DFT results

crystal, space group, case, method, remark, result
amorphous Sb15Se85, -, -, r²SCAN+rVV10, -, mean coordination 2.169; formation energy E_f -0.011 eV per atom
Ga3Mn5, "Cmmm, orthorhombic", -, r²SCAN + spin-orbit coupling, -, magnetocrystalline anisotropy K 0.15 MJ/m³; magnetocrystalline anisotropy energy 0.022 meV per magnetic atom
A-site-ordered perovskite Fe4Cu3GdO12, -, T = 600 K, r²SCAN+U, -, median free path of the heat carriers 16 nm; median group velocity v_g of the heat carriers 3.6 km/s; median phonon scattering time for heat-carrying modes 4.6 ps
HoTl3I6, "C2, monoclinic", -, hybrid DFT (HSE06), 4f levels left out, "calculated band gap with SOC 2.87 eV; calculated direct gap E_g,dir with spin-orbit coupling included 3.06 eV"
ordered Ga0.5Al0.5F3, "R-3, rhombohedral", "magnesium-for-gallium substitution, in the growth environment that most promotes this defect", r²SCAN with HSE06 band edges, further charges may be stable, defect formation energy of the 0 charge state for E_F at the valence band edge 0.97 eV
Co3Fe2Mn, "P4/mmm, tetragonal", -, DFT (r2SCAN), -, lowest plasmon energy ħω_pl 7.20 eV
Pd(110)/single-layer BiOI junction, -, -, r²SCAN+rVV10 with HSE06 band edges, "this method failed a lab check: a barrier's change between two contacts, against spectra", φ_Bn -0.287 eV
GaV4GeN2, "P-6m2, hexagonal", -, r²SCAN + spin-orbit coupling, -, magnetocrystalline anisotropy K -0.023 MJ/m³; magnetocrystalline anisotropy energy -0.0033 meV per magnetic atom